Calculations on beta-TaNO (P21/c, monoclinic) with PW91 (remark: doubtful: it includes the strain energy of another functional's geometry) yield a formation energy of -1.99 eV/atom.
With GGA-PBEsol, we obtain for ScCoSi (Pnma, orthorhombic) (remark: doubtful: it includes the strain energy of another functional's geometry) a formation energy of -0.90 eV/atom.
Calculations on RhAl3 (P4/mmm, tetragonal) with DFT-LDA (remark: doubtful: it includes the strain energy of another functional's geometry) yield a formation energy of -0.49 eV/atom.
With DFT-LDA, we obtain for TiTaRu2 (P4/mmm, tetragonal) (remark: doubtful: it includes the strain energy of another functional's geometry) a formation energy of -0.51 eV/atom.